Relaxed structures from a DFT study of these cases:
- a C dangling bond (backed by three Si, a C adatom over a second-layer C) with added OH near the interface of SiO2 on the polar faces of 4H-SiC
- a C dangling bond (backed by three Si, a C adatom over a second-layer C) near the interface of SiO2 on the polar faces of 4H-SiC

They can include metastable forms and reference structures, such as a clean host or a free molecule. Learned potentials proposed many of the starting structures, and made any amorphous part.

A periodic cell (C91H8O64Si120, charge +2), relaxed in r2SCAN:
283
Lattice="11.0972 0 0 -0.4268 11.089 0 -0.8096 0.6209 25.9901" pbc="T T T"
C 4.06 4.632 0.513
C 3.168 7.622 0.63
C 7.954 1.037 0.738
C 4.925 1.631 0.652
C 0.968 5.298 0.729
C 6.155 6.861 0.705
C 8.272 9.023 0.708
C 10.845 0.11 0.763
C 1.881 2.381 0.76
C 10.007 3.048 0.785
C 7.029 3.887 0.782
C 9.179 6.062 0.82
C 0.178 8.286 0.804
C 5.297 9.813 0.788
C 2.312 10.556 0.757
Si 3.621 2.896 1.232
Si 2.751 5.851 1.166
Si 6.59 2.172 1.345
Si 5.736 5.128 1.295
Si 4.874 8.082 1.331
Si 1.892 8.815 1.337
Si 7.028 10.318 1.266
Si 1.454 0.659 1.372
Si 0.6 3.576 1.379
Si 8.733 4.314 1.39
Si -0.229 6.582 1.433
Si 7.85 7.317 1.352
Si 9.978 9.497 1.374
Si 4.027 11.04 1.358
Si 9.627 1.362 1.491
C 2.745 5.842 3.131
C 6.588 2.151 3.239
C 3.613 2.898 3.167
C 5.724 5.11 3.202
C 7.871 7.316 3.241
C 4.873 8.069 3.221
C 1.899 8.803 3.233
C 7.028 10.31 3.196
C 4.028 11.035 3.243
C 1.462 0.669 3.259
C 9.595 1.388 3.333
C 0.612 3.609 3.265
C 8.73 4.355 3.27
C -0.227 6.57 3.293
C 9.994 9.52 3.262
Si 3.178 1.179 3.848
Si 5.303 3.387 3.838
Si 2.332 4.125 3.817
Si 4.443 6.339 3.82
Si 1.49 7.071 3.847
Si 6.587 8.569 3.832
Si 6.164 0.429 3.854
Si 0.204 1.896 3.914
Si 8.291 2.632 3.887
Si 10.439 4.843 3.889
Si 7.433 5.593 3.854
Si 9.576 7.803 3.884
Si 3.601 9.305 3.856
Si 0.614 10.026 3.87
Si 8.72 10.752 3.892
C 2.331 4.127 5.742
C 4.448 6.342 5.736
C 6.586 8.563 5.743
C 6.163 0.422 5.758
C 3.177 1.175 5.76
C 0.193 1.9 5.799
C 8.289 2.635 5.78
C 5.304 3.383 5.75
C 10.434 4.85 5.78
C 7.436 5.595 5.757
C 1.483 7.074 5.756
C 9.578 7.808 5.776
C 3.601 9.304 5.758
C 0.617 10.033 5.773
C 8.718 10.761 5.783
Si 1.476 0.672 6.391
Si 9.574 1.403 6.383
Si 6.577 2.144 6.374
Si 3.602 2.896 6.376
Si 0.628 3.629 6.381
Si 8.72 4.363 6.372
Si 5.724 5.11 6.36
Si 2.755 5.845 6.376
Si -0.228 6.579 6.373
Si 7.862 7.326 6.364
Si 4.877 8.068 6.361
Si 1.902 8.801 6.377
Si 10.005 9.536 6.383
Si 7.007 10.28 6.381
Si 4.029 11.027 6.376
C 1.475 0.679 8.294
C 9.572 1.407 8.278
C 6.572 2.141 8.28
C 3.6 2.894 8.29
C 0.626 3.632 8.282
C 8.722 4.361 8.27
C 5.724 5.112 8.264
C 2.752 5.846 8.286
C -0.229 6.582 8.271
C 7.862 7.33 8.26
C 4.877 8.07 8.266
C 1.9 8.803 8.278
C 10.006 9.544 8.275
C 7.005 10.284 8.281
C 4.025 11.024 8.284
Si 7.864 0.917 8.892
Si 4.863 1.655 8.917
Si 1.899 2.409 8.922
Si 10.019 3.129 8.873
Si 6.999 3.872 8.857
Si 4.025 4.614 8.913
Si 1.049 5.351 8.908
Si 9.149 6.098 8.855
Si 6.151 6.84 8.88
Si 3.179 7.572 8.908
Si 0.192 8.311 8.884
Si 8.292 9.057 8.882
Si 5.298 9.789 8.908
Si 2.323 10.528 8.906
Si -0.664 11.27 8.885
C 7.866 0.922 10.815
C 1.895 2.422 10.848
C 10.021 3.122 10.788
C 6.995 3.862 10.752
C 4.031 4.618 10.837
C 1.049 5.35 10.827
C 9.144 6.094 10.751
C 6.152 6.845 10.782
C 3.181 7.577 10.826
C 0.187 8.311 10.777
C 8.293 9.066 10.78
C 5.297 9.793 10.825
C 2.316 10.533 10.806
C -0.66 11.274 10.789
C 4.846 1.651 10.858
Si 8.714 4.355 11.258
Si 1.472 0.685 11.414
Si 9.593 1.397 11.383
Si 6.561 2.145 11.376
Si 5.752 5.119 11.385
Si -0.244 6.588 11.369
Si 7.862 7.337 11.353
Si 1.887 8.81 11.416
Si 10.01 9.547 11.38
Si 7.005 10.277 11.428
Si 3.589 2.914 11.505
Si 0.608 3.64 11.469
Si 2.759 5.858 11.459
Si 4.884 8.072 11.459
Si 4.004 10.997 11.478
C 8.7 4.292 13.148
C -0.27 6.586 13.249
C 7.89 7.34 13.226
C 1.467 0.699 13.275
C 6.551 2.128 13.338
C 5.795 5.117 13.28
C 1.867 8.815 13.297
C 10.019 9.565 13.256
C 7.005 10.284 13.328
C 9.599 1.386 13.419
C 2.772 5.875 13.377
C 4.903 8.07 13.411
C 3.994 10.98 13.411
C 3.589 2.934 13.484
C 0.567 3.652 13.458
Si 8.273 2.589 13.562
Si 7.54 5.619 13.787
Si 9.596 7.844 13.817
Si 10.315 4.918 13.864
Si 4.524 6.33 13.941
Si 1.424 7.104 13.906
Si 0.614 10.062 13.899
Si 8.719 10.723 13.936
Si 6.129 0.388 13.974
Si 3.154 1.156 13.987
Si 0.233 1.885 14.02
Si 5.347 3.434 13.96
Si 6.636 8.549 13.961
Si 3.537 9.225 14.047
Si 2.267 4.213 14.08
C 8.891 5.28 15.233
H 1.22 7.147 15.351
O 9.52 7.911 15.453
O 0.652 10.223 15.542
O 6.074 0.488 15.582
O 2.936 1.041 15.613
O 5.615 3.648 15.579
O 4.815 6.17 15.561
O 6.985 8.536 15.589
O 8.733 10.485 15.566
O 0.405 1.664 15.67
O 2.008 4.485 15.691
O 3.313 8.951 15.657
Si 8.48 8.977 16.146
Si 1.515 0.548 16.254
O 8.828 4.79 16.394
Si 5.206 4.914 16.518
H 7.952 4.891 16.876
Si 2.421 5.144 17.131
O 2.467 6.756 17.086
Si 3.083 8.262 17.132
Si 6.238 0.761 17.163
H 10.406 1.827 17.18
O 7.466 1.804 17.337
O 3.915 4.569 17.403
O 6.365 5.229 17.616
O 8.778 8.889 17.698
O 4.895 1.457 17.756
O 4.555 8.195 17.776
O 6.11 10.401 17.834
O 1.211 11.507 17.846
O 10.015 1.552 18.017
O 2.087 9.114 18.073
O 1.53 4.603 18.355
Si 8.589 2.121 18.474
Si 5.591 9.081 18.637
O 8.654 3.734 18.707
O 8.926 6.438 18.761
Si 8.393 7.966 18.974
O 6.78 8.063 19.037
Si 1.473 10.327 18.968
Si 4.553 2.215 19.16
O 2.993 2.611 19.272
Si 5.894 5.037 19.255
O 5.499 3.488 19.391
Si 8.683 5.072 19.628
H 4.819 5.961 19.588
Si 1.888 3.71 19.685
O 0.055 10.014 19.658
O 8.13 1.339 19.806
O 4.861 9.585 19.964
O 0.511 3.03 20.196
O 7.179 5.275 20.201
O 2.508 10.674 20.179
O 4.965 1.176 20.311
O 9.05 8.585 20.289
Si 4.06 10.773 20.691
O 9.786 4.886 20.769
Si -0.995 9.68 20.846
O 2.457 4.637 20.909
Si 8.663 1.124 21.319
Si -0.51 3.587 21.345
O 9.266 10.963 21.359
O 9.512 2.454 21.71
O 1.046 6.665 21.766
O -0.203 9.005 22.078
O 7.349 0.914 22.25
Si 1.664 5.229 22.208
O 4.523 10.655 22.233
O 0.442 4.174 22.535
Si 0.203 7.616 22.772
Si 5.615 11.508 23.098
O 9.962 6.793 23.211
O 2.54 5.516 23.532
O 5.208 1.558 23.843
O 8.83 4.456 24.097
O 1.15 7.899 24.057
O 4.112 3.697 24.23
O 9.756 2.028 24.313
O 5.089 5.984 24.323
O 3.942 8.18 24.273
O 6.684 8.237 24.283
O 2.383 10.111 24.334
O 8.701 10.373 24.336
O 6.145 10.638 24.335
O -0.008 11.232 24.332
O 2.611 1.583 24.37
Si 9.584 5.873 24.479
Si 3.69 5.173 24.622
Si 4.065 2.202 24.757
Si 5.325 7.51 24.824
Si 2.446 8.557 24.768
Si 7.315 9.661 24.844
Si 1.493 11.315 24.901
Si 9.626 11.623 24.886
Si 8.791 3.119 25.045
O 7.439 2.136 25.33
O -0.098 5.659 25.291
O 8.542 6.758 25.362
H 0.991 3.015 25.654
H 6.252 4.498 25.677
H -0.653 8.859 25.698
H 4.454 10.442 25.685

A periodic cell (C91H8O64Si120, charge +2), relaxed in HSE06:
283
Lattice="11.0972 0 0 -0.4268 11.089 0 -0.8096 0.6209 25.9901" pbc="T T T"
C 4.059 4.632 0.526
C 3.166 7.623 0.646
C 4.929 1.632 0.669
C 0.966 5.299 0.742
C 6.153 6.862 0.724
C 8.269 9.029 0.725
C 10.846 0.114 0.787
C 7.958 1.045 0.752
C 1.883 2.381 0.78
C 10.009 3.05 0.811
C 7.029 3.889 0.801
C 9.18 6.065 0.827
C 0.178 8.289 0.824
C 5.3 9.816 0.803
C 2.313 10.559 0.778
Si 3.624 2.897 1.248
Si 2.749 5.851 1.183
Si 5.734 5.129 1.31
Si 4.872 8.084 1.346
Si 7.029 10.325 1.285
Si 1.455 0.661 1.393
Si 6.591 2.175 1.366
Si 0.602 3.578 1.4
Si 8.733 4.318 1.408
Si 7.85 7.32 1.364
Si 1.891 8.817 1.355
Si 9.977 9.499 1.392
Si 4.029 11.042 1.375
Si 9.628 1.364 1.514
Si -0.229 6.583 1.451
C 2.745 5.843 3.142
C 3.615 2.899 3.179
C 5.723 5.112 3.214
C 4.873 8.071 3.234
C 1.9 8.804 3.247
C 7.028 10.313 3.209
C 1.463 0.669 3.276
C 6.589 2.153 3.256
C 0.613 3.61 3.282
C 8.73 4.357 3.284
C -0.227 6.571 3.308
C 7.871 7.318 3.251
C 9.994 9.522 3.277
C 4.03 11.037 3.257
C 9.596 1.39 3.352
Si 5.304 3.388 3.849
Si 2.334 4.126 3.828
Si 4.443 6.34 3.83
Si 6.588 8.571 3.841
Si 6.165 0.431 3.866
Si 3.179 1.18 3.859
Si 0.205 1.897 3.927
Si 8.292 2.634 3.899
Si 10.439 4.844 3.901
Si 7.432 5.595 3.863
Si 1.491 7.071 3.858
Si 9.576 7.803 3.894
Si 3.602 9.307 3.867
Si 0.614 10.027 3.882
Si 8.72 10.753 3.905
C 2.332 4.127 5.748
C 4.448 6.342 5.742
C 6.587 8.564 5.748
C 6.163 0.422 5.766
C 3.178 1.176 5.766
C 0.195 1.9 5.808
C 8.289 2.635 5.788
C 5.305 3.383 5.757
C 10.434 4.85 5.788
C 7.436 5.596 5.764
C 1.484 7.074 5.762
C 9.579 7.808 5.783
C 3.602 9.305 5.764
C 0.618 10.033 5.781
C 8.718 10.761 5.792
Si 1.478 0.671 6.395
Si 9.574 1.403 6.387
Si 6.577 2.144 6.379
Si 3.603 2.896 6.381
Si 0.629 3.629 6.385
Si 8.72 4.363 6.376
Si 5.724 5.11 6.363
Si 2.756 5.846 6.38
Si -0.227 6.579 6.376
Si 7.862 7.326 6.366
Si 4.878 8.069 6.363
Si 1.903 8.801 6.381
Si 10.006 9.535 6.386
Si 7.007 10.28 6.385
Si 4.029 11.027 6.38
C 1.477 0.678 8.294
C 9.573 1.406 8.278
C 6.572 2.14 8.281
C 3.6 2.893 8.29
C 0.628 3.631 8.281
C 8.723 4.36 8.271
C 5.724 5.111 8.263
C 2.754 5.845 8.286
C -0.228 6.581 8.271
C 7.862 7.33 8.259
C 4.878 8.069 8.265
C 1.902 8.802 8.277
C 10.007 9.543 8.275
C 7.005 10.283 8.282
C 4.026 11.024 8.284
Si 9.15 6.098 8.85
Si 7.865 0.917 8.89
Si 4.862 1.653 8.916
Si 1.9 2.408 8.92
Si 10.021 3.127 8.87
Si 6.999 3.87 8.853
Si 4.026 4.613 8.91
Si 1.051 5.35 8.905
Si 6.152 6.84 8.875
Si 3.181 7.571 8.905
Si 0.194 8.31 8.88
Si 8.293 9.057 8.878
Si 5.298 9.789 8.906
Si 2.325 10.527 8.903
Si -0.663 11.269 8.881
C 6.995 3.86 10.743
C 9.146 6.091 10.742
C 7.867 0.921 10.809
C 1.895 2.421 10.841
C 10.024 3.119 10.78
C 4.032 4.615 10.829
C 1.051 5.348 10.82
C 6.152 6.844 10.774
C 3.183 7.575 10.818
C 0.189 8.309 10.769
C 8.294 9.065 10.772
C 5.298 9.792 10.819
C 2.317 10.531 10.8
C -0.658 11.272 10.78
C 4.845 1.649 10.852
Si 8.715 4.351 11.243
Si 7.864 7.335 11.337
Si 1.473 0.683 11.401
Si 9.596 1.393 11.373
Si 6.559 2.143 11.365
Si 5.753 5.118 11.372
Si 2.76 5.856 11.448
Si -0.243 6.585 11.356
Si 4.885 8.071 11.45
Si 1.889 8.808 11.405
Si 10.012 9.545 11.366
Si 7.006 10.277 11.417
Si 3.589 2.913 11.496
Si 0.608 3.638 11.461
Si 4.005 10.995 11.471
C 8.701 4.287 13.128
C -0.268 6.582 13.232
C 7.893 7.337 13.207
C 10.021 9.563 13.239
C 1.467 0.697 13.26
C 6.551 2.127 13.322
C 5.8 5.116 13.264
C 1.869 8.812 13.284
C 7.005 10.284 13.313
C 9.599 1.383 13.401
C 0.565 3.651 13.447
C 2.775 5.873 13.361
C 4.905 8.069 13.396
C 3.995 10.978 13.402
Si 8.273 2.586 13.527
C 3.589 2.934 13.47
Si 10.311 4.916 13.842
Si 7.546 5.615 13.761
Si 9.598 7.842 13.794
Si 5.347 3.434 13.941
Si 4.528 6.328 13.922
Si 1.426 7.1 13.887
Si 6.64 8.547 13.94
Si 0.616 10.06 13.88
Si 8.72 10.717 13.917
Si 6.131 0.388 13.963
Si 3.151 1.155 13.972
Si 0.232 1.881 14.005
Si 3.538 9.222 14.035
Si 2.267 4.213 14.065
C 8.888 5.285 15.211
H 1.223 7.138 15.332
O 9.522 7.901 15.427
O 4.823 6.167 15.539
O 0.652 10.222 15.519
O 8.736 10.471 15.543
O 6.086 0.496 15.569
O 2.927 1.041 15.594
O 5.613 3.65 15.557
O 6.992 8.528 15.562
O 3.314 8.945 15.643
O 0.4 1.656 15.651
O 2.011 4.488 15.673
Si 8.484 8.964 16.119
Si 1.51 0.542 16.233
O 8.826 4.83 16.375
Si 5.207 4.913 16.496
H 7.952 4.929 16.857
Si 2.424 5.149 17.111
O 2.467 6.758 17.061
Si 3.077 8.263 17.119
Si 6.236 0.761 17.152
H 10.394 1.824 17.152
O 7.468 1.791 17.343
O 3.918 4.578 17.381
O 6.366 5.221 17.594
O 4.895 1.462 17.739
O 8.775 8.865 17.67
O 4.541 8.207 17.78
O 6.092 10.401 17.821
O 1.207 11.49 17.823
O 10.017 1.568 17.998
O 2.071 9.103 18.057
O 1.542 4.615 18.341
Si 8.593 2.123 18.468
Si 5.586 9.085 18.632
O 8.65 3.736 18.688
O 8.921 6.434 18.767
Si 8.391 7.963 18.958
O 6.78 8.069 19.021
Si 1.473 10.319 18.953
Si 4.547 2.217 19.141
Si 5.889 5.033 19.231
O 2.991 2.619 19.256
O 5.49 3.488 19.372
Si 8.675 5.063 19.622
H 4.82 5.963 19.561
Si 1.893 3.722 19.671
O 0.066 10.017 19.664
O 8.155 1.349 19.807
O 4.878 9.589 19.969
O 0.516 3.046 20.177
O 7.169 5.265 20.184
O 2.52 10.663 20.152
O 4.956 1.179 20.29
O 9.052 8.592 20.262
Si 4.064 10.777 20.679
O 9.767 4.863 20.768
Si -0.992 9.671 20.84
O 2.461 4.643 20.896
Si 8.676 1.119 21.32
Si -0.502 3.581 21.335
O 9.262 10.946 21.358
O 9.546 2.431 21.718
O 1.053 6.657 21.777
O -0.214 8.981 22.07
O 7.354 0.92 22.243
Si 1.675 5.221 22.204
O 4.526 10.677 22.221
O 0.454 4.167 22.518
Si 0.208 7.605 22.781
Si 5.621 11.517 23.093
O 9.976 6.78 23.235
O 2.549 5.493 23.531
O 5.215 1.559 23.853
O 8.832 4.456 24.132
O 1.159 7.901 24.058
O 9.747 2.028 24.34
O 4.129 3.696 24.256
O 5.083 5.992 24.341
O 3.939 8.187 24.296
O 6.682 8.241 24.313
O 6.153 10.64 24.324
O 2.622 1.583 24.392
O 2.373 10.113 24.356
O 8.705 10.376 24.368
O -0.006 11.249 24.359
Si 9.588 5.871 24.505
Si 3.692 5.17 24.634
Si 4.076 2.2 24.772
Si 5.32 7.514 24.845
Si 2.443 8.56 24.784
Si 7.313 9.669 24.861
Si 1.494 11.321 24.924
Si 9.627 11.628 24.913
Si 8.79 3.119 25.075
O -0.101 5.662 25.323
O 7.441 2.141 25.368
O 8.551 6.757 25.386
H 0.992 3.012 25.676
H 6.251 4.5 25.697
H -0.653 8.863 25.72
H 4.46 10.446 25.7

A periodic cell (C91H8O64Si120, charge +1, net moment 1 μB), relaxed in HSE06:
283
Lattice="11.0972 0 0 -0.4268 11.089 0 -0.8096 0.6209 25.9901" pbc="T T T"
C 4.06 4.628 0.523
C 3.167 7.619 0.643
C 7.962 1.041 0.748
C 4.932 1.628 0.666
C 0.969 5.295 0.739
C 6.154 6.858 0.721
C 8.271 9.025 0.72
C 10.849 0.109 0.784
C 1.886 2.376 0.778
C 10.012 3.047 0.809
C 7.031 3.885 0.797
C 9.182 6.061 0.824
C 0.18 8.284 0.821
C 5.303 9.812 0.799
C 2.316 10.555 0.776
Si 3.626 2.892 1.248
Si 2.751 5.846 1.184
Si 5.736 5.125 1.309
Si 4.874 8.08 1.346
Si 7.032 10.321 1.285
Si 1.458 0.657 1.394
Si 6.595 2.17 1.365
Si 0.605 3.574 1.4
Si 8.735 4.314 1.407
Si 7.852 7.316 1.363
Si 1.893 8.813 1.356
Si 9.979 9.494 1.391
Si 4.032 11.037 1.375
Si 9.631 1.36 1.514
Si -0.227 6.579 1.45
C 2.748 5.838 3.138
C 3.618 2.894 3.176
C 5.726 5.107 3.21
C 7.874 7.314 3.247
C 4.876 8.067 3.23
C 1.903 8.799 3.244
C 7.032 10.308 3.205
C 1.466 0.664 3.274
C 9.6 1.384 3.348
C 6.592 2.147 3.251
C 0.617 3.604 3.278
C 8.733 4.352 3.279
C -0.224 6.566 3.304
C 9.997 9.516 3.273
C 4.032 11.031 3.254
Si 2.338 4.121 3.829
Si 4.446 6.336 3.83
Si 6.59 8.566 3.841
Si 6.168 0.425 3.868
Si 3.183 1.175 3.862
Si 0.208 1.891 3.929
Si 8.295 2.628 3.899
Si 5.307 3.383 3.85
Si 10.442 4.839 3.901
Si 7.435 5.59 3.863
Si 1.495 7.066 3.858
Si 9.579 7.798 3.895
Si 3.604 9.302 3.869
Si 0.617 10.021 3.885
Si 8.723 10.746 3.906
C 2.339 4.122 5.743
C 4.451 6.338 5.736
C 6.589 8.56 5.743
C 6.167 0.415 5.761
C 3.182 1.17 5.765
C 0.198 1.894 5.804
C 8.293 2.629 5.781
C 5.309 3.377 5.752
C 10.439 4.845 5.782
C 7.439 5.591 5.757
C 1.49 7.068 5.756
C 9.582 7.802 5.779
C 3.605 9.3 5.764
C 0.62 10.026 5.779
C 8.721 10.752 5.787
Si 1.481 0.665 6.4
Si 9.577 1.394 6.387
Si 6.581 2.136 6.379
Si 3.608 2.89 6.385
Si 0.635 3.624 6.384
Si 8.724 4.357 6.376
Si 5.727 5.106 6.363
Si 2.76 5.84 6.382
Si -0.221 6.573 6.375
Si 7.863 7.322 6.365
Si 4.882 8.063 6.368
Si 1.906 8.794 6.386
Si 10.008 9.528 6.393
Si 7.011 10.274 6.391
Si 4.034 11.022 6.386
C 7.862 7.327 8.248
C 1.479 0.67 8.293
C 9.575 1.394 8.267
C 6.576 2.129 8.27
C 3.607 2.885 8.287
C 0.637 3.625 8.269
C 8.727 4.354 8.26
C 5.726 5.108 8.253
C 2.757 5.839 8.283
C -0.219 6.577 8.258
C 4.883 8.063 8.265
C 1.905 8.796 8.278
C 10.009 9.534 8.277
C 7.009 10.277 8.283
C 4.031 11.018 8.285
Si 6.996 3.86 8.844
Si 9.157 6.101 8.838
Si 7.869 0.912 8.901
Si 4.872 1.648 8.927
Si 1.905 2.401 8.922
Si 10.031 3.112 8.86
Si 4.031 4.607 8.914
Si 1.052 5.344 8.907
Si 6.158 6.831 8.882
Si 3.185 7.565 8.91
Si 0.196 8.302 8.889
Si 8.295 9.047 8.889
Si 5.304 9.782 8.914
Si 2.329 10.521 8.909
Si -0.662 11.263 8.892
C 10.038 3.101 10.741
C 6.989 3.849 10.711
C 9.154 6.1 10.705
C 7.872 0.916 10.814
C 1.902 2.412 10.834
C 4.036 4.608 10.826
C 1.052 5.341 10.817
C 6.159 6.833 10.778
C 3.188 7.568 10.819
C 0.192 8.299 10.776
C 8.295 9.052 10.782
C 5.303 9.784 10.822
C 2.323 10.524 10.8
C -0.661 11.268 10.783
C 4.861 1.645 10.856
Si 8.723 4.344 11.173
Si 1.472 0.676 11.401
Si 9.592 1.402 11.407
Si 6.581 2.148 11.401
Si 5.763 5.1 11.379
Si 2.763 5.845 11.449
Si -0.249 6.571 11.371
Si 7.874 7.314 11.359
Si 1.893 8.8 11.409
Si 10.013 9.541 11.376
Si 7.012 10.274 11.427
Si 3.595 2.903 11.497
Si 0.605 3.626 11.457
Si 4.893 8.062 11.456
Si 4.013 10.993 11.475
C 8.722 4.316 12.956
C 7.895 7.303 13.24
C 10.019 9.557 13.245
C 1.47 0.685 13.259
C 6.579 2.144 13.34
C 5.81 5.095 13.266
C -0.272 6.557 13.255
C 1.874 8.802 13.285
C 7.011 10.278 13.322
C 9.594 1.403 13.396
C 0.563 3.636 13.427
C 2.781 5.862 13.358
C 4.911 8.06 13.4
C 4.006 10.976 13.404
C 3.585 2.925 13.466
Si 8.309 2.702 13.684
Si 10.254 4.859 13.839
Si 7.593 5.527 13.775
Si 9.598 7.825 13.814
Si 5.348 3.421 13.95
Si 4.543 6.31 13.919
Si 1.424 7.084 13.885
Si 6.653 8.533 13.948
Si 0.615 10.05 13.878
Si 8.725 10.737 13.92
Si 6.148 0.406 13.964
Si 3.153 1.148 13.966
Si 0.225 1.874 13.992
Si 3.545 9.217 14.031
Si 2.256 4.202 14.052
C 8.86 5.043 15.226
H 1.241 7.137 15.331
O 9.539 7.935 15.443
O 4.814 6.165 15.543
O 0.655 10.216 15.52
O 6.08 0.491 15.577
O 2.929 1.035 15.592
O 0.401 1.654 15.645
O 5.562 3.639 15.576
O 6.995 8.537 15.575
O 3.315 8.948 15.645
O 8.733 10.491 15.551
O 2.005 4.486 15.665
Si 8.488 8.98 16.121
Si 1.507 0.543 16.221
Si 5.194 4.915 16.505
O 8.943 5.114 16.495
H 8.08 5.244 16.948
H 10.36 1.836 17.102
Si 2.409 5.15 17.1
O 2.453 6.761 17.069
Si 3.069 8.264 17.112
Si 6.216 0.774 17.153
O 7.439 1.807 17.364
O 3.898 4.585 17.394
O 6.319 5.258 17.629
O 4.87 1.47 17.741
O 8.757 8.881 17.682
O 4.529 8.21 17.785
O 6.067 10.419 17.841
O 1.198 11.493 17.817
O 10.007 1.617 17.971
O 2.068 9.106 18.06
O 1.521 4.62 18.334
Si 8.582 2.151 18.459
Si 5.564 9.097 18.636
O 8.627 3.757 18.716
O 8.892 6.462 18.827
Si 1.463 10.325 18.943
Si 8.368 7.993 18.974
O 6.759 8.092 19.044
Si 4.521 2.226 19.139
Si 5.848 5.049 19.246
O 2.96 2.615 19.262
O 5.453 3.5 19.389
H 4.778 5.968 19.609
Si 1.869 3.73 19.661
Si 8.635 5.079 19.653
O 0.056 10.022 19.661
O 8.176 1.357 19.804
O 4.848 9.591 19.976
O 0.486 3.069 20.179
O 7.127 5.27 20.21
O 2.498 10.675 20.157
O 4.936 1.188 20.29
O 9.024 8.633 20.279
Si 4.043 10.787 20.677
O 9.731 4.882 20.801
Si -0.996 9.69 20.843
O 2.446 4.645 20.891
Si 8.679 1.133 21.318
Si -0.524 3.601 21.343
O 9.281 10.973 21.379
O 9.531 2.45 21.736
O 1.052 6.665 21.776
O -0.216 8.987 22.069
O 7.351 0.921 22.234
Si 1.669 5.226 22.2
O 4.512 10.689 22.221
O 0.443 4.18 22.523
Si 0.205 7.612 22.777
Si 5.619 11.519 23.084
O 9.975 6.785 23.236
O 2.548 5.494 23.525
O 5.222 1.561 23.857
O 8.836 4.454 24.131
O 1.158 7.904 24.056
O 9.756 2.026 24.342
O 4.122 3.693 24.251
O 5.083 5.988 24.337
O 3.94 8.181 24.293
O 6.681 8.238 24.31
O 6.153 10.635 24.311
O 2.626 1.577 24.389
O 2.377 10.11 24.355
O 8.705 10.375 24.365
O -0.003 11.242 24.358
Si 9.591 5.87 24.502
Si 3.689 5.168 24.631
Si 4.077 2.197 24.772
Si 5.321 7.51 24.844
Si 2.444 8.557 24.784
Si 7.312 9.667 24.857
Si 1.497 11.316 24.924
Si 9.63 11.624 24.913
Si 8.796 3.116 25.075
O -0.098 5.662 25.32
O 7.447 2.136 25.364
O 8.552 6.753 25.383
H 0.994 3.007 25.674
H 6.253 4.495 25.693
H -0.65 8.859 25.717
H 4.463 10.442 25.697
